Calculated properties

At the r2SCAN ΔSCF level, a Ga atom (neighbours O at 1.85, 1.86, 1.92 and 1.96 Å; nearest metal Ga at 3.03 Å; 3.26 Å from the defect) at interstitial H (charge +1; as a hydroxyl; nearest metals Ga at 2.4 Å, Ga at 2.5 Å, Ga at 2.8 Å, Ga at 3.0 Å and Ga at 3.1 Å) in non-crystalline Ga$_{2}$O$_{3}$ (remark: not checked against measurements; a learned potential made the glass; includes a lasting rearrangement of the glass; without the cell's charged background, about 0.2 eV higher per unit of positive charge) shows a Ga 2p core-level shift (CLS) from the mean Ga binding energy in the pristine film of 0.35 eV.
According to PBEsol ΔSCF on HSE06 geometries, a Ga atom (bonded to 2 N at 2.14 to 2.17 Å with an angle of 96°; 2.3 Å from the defect's centre; 0.2 Å into the GaN from the interface at the Ga face (0001) of GaN) at an N vacancy (charge -1; 1.3 Å into the GaN from the interface at the Ga face (0001) of GaN) in a stack of SiO$_{2}$ on polar GaN surfaces (remark: atoms' shifts narrowly missed their lab check; one small model of the interface; atoms move off their sites) has a Ga 2p binding energy shift referenced to the average in the interior of defect-free GaN of -1.21 eV, a Ga 2p core-level shift in the initial-state approximation, relative to the average for atoms inside the GaN in the absence of the defect of -1.31 eV and a Ga 2p core-level shift due to final-state screening, measured from the interior average of the GaN with the defect absent of 0.10 eV.
At the LAK ΔSCF on r2SCAN geometries level, a Ga atom (neighbours O at 1.81, 1.83, 1.83 and 1.89 Å; nearest metal Ga at 3.04 Å) in a-In–Ga–Zn–O with cation ratio In:Ga:Zn = 1:2:1 (no defects, quench #6) (remark: not checked against measurements; a learned potential made the glass) shows a Ga 2p core-level shift (CLS) from the mean Ga binding energy in the pristine film of 0.19 eV.
At the r2SCAN ΔSCF level, a Ga atom (with a share of the trapped electrons; neighbours O at 1.82, 1.92 and 2.02 Å; nearest metal Ga at 2.56 Å; 1.54 Å from the defect) at an O vacancy (charge 0; the missing O was bonded to 3 Ga; nearest metals Ga at 1.5 Å, Ga at 1.8 Å, Ga at 2.4 Å, Ga at 2.9 Å and In at 3.6 Å) in amorphous In-Ga oxide (In:Ga = 1:5) (remark: not checked against measurements; a learned potential made the glass) shows a Ga 2p core-level shift (CLS) from the mean Ga binding energy in the pristine film of -0.48 eV.
At the r2SCAN ΔSCF level, a Ga atom (neighbours O at 1.82, 1.89 and 1.91 Å; H at 1.57 Å; nearest metal In at 2.96 Å; 1.57 Å from the defect) at an O vacancy holding one H (charge -1; as H on metal; the missing O was bonded to 2 In, 1 Ga and 1 Zn; nearest metals In at 2.1 Å, Zn at 2.1 Å, Ga at 2.3 Å, In at 2.9 Å and Ga at 3.4 Å) in a-In–Ga–Zn–O with cation ratio In:Ga:Zn = 2:3:1 (remark: not checked against measurements; a learned potential made the glass; it may ionize in a larger cell; metals trap two of the electrons, and in HSE06 such forms are almost never as stable as charge +1; without the cell's charged background, about 0.2 eV higher per unit of positive charge) shows a Ga 2p core-level shift (CLS) from the mean Ga binding energy in the pristine film of -0.33 eV.
At the r2SCAN ΔSCF on HSE06 geometries level, a Ga atom (bonded to 3 N at 1.94 Å; 2.0 Å from the defect's centre; 4.2 Å into the Al0.25Ga0.75N from the interface at the Ga face (0001) of GaN) at an N vacancy (charge +1; 3.5 Å into the Al0.25Ga0.75N from the interface at the Ga face (0001) of GaN) in a stack of coherently strained Al$_{0.25}$Ga$_{0.75}$N on GaN(0001) (remark: atoms' shifts narrowly missed their lab check; one small model of the interface; the alloy is an ordered stand-in) shows a defect-induced shift in the Ga 2p binding energy of the same atom of 0.49 eV.
At the PBEsol ΔSCF on r2SCAN geometries level, the $\mathrm{Be_{Ga}}$–$\mathrm{Te_{As}}$ complex in GaAs (charge 0, atom: Ga with 3 As at 2.43 Å and 1 Te at 2.67 Å, 2.7 Å from the defect) (remark: such values missed their lab check, which had only other elements; one k-point can split like atoms by about 0.3 eV) shows a Ga 2p core-electron binding energy shift (ΔCEBE) relative to the pristine lattice of 0.20 eV.
According to r2SCAN ΔSCF on HSE06 geometries, a Ga atom (bonded to 3 O at 1.78 to 1.89 Å and 1 N at 1.96 Å; bonded to the added N; 4.2 Å into the amorphous InGaZnO4 from the interface) at an O vacancy with added N (charge +4; spin moment 1 μB; 3.4 Å into the amorphous InGaZnO4 from the interface) in a stack of a-Al$_{2}$O$_{3}$ on a-InGaZnO$_{4}$ (remark: atoms' shifts narrowly missed their lab check; one small model of the interface; the mean of any spin-split line; includes a wider rearrangement of the stack; an unsure alignment; atoms move off their sites; the defect has rebonded away from its first site) has a Ga 2p chemical shift from the average binding energy in the bulk-like region of the amorphous InGaZnO$_{4}$ in the absence of the defect of 0.77 eV.